Crystal, Space group, System, Method, Result
TaMoTe4, "Amm2, #38", -, BEEF-vdW, "near-Fermi-level density of states (DOS, window half-width ≈ 0.2 eV) 0.651 states/eV per atom"
TiPt2S5Se, "P3m1, #156", +2% biaxial strain in the (0001) plane, rev-vdW-DF2, "near-Fermi-level density of states (DOS, window half-width ≈ 0.2 eV) 0.185 states/eV per atom; strain energy 7.988 meV per atom; mean in-plane normal stress in the tension-positive convention 3.442 GPa"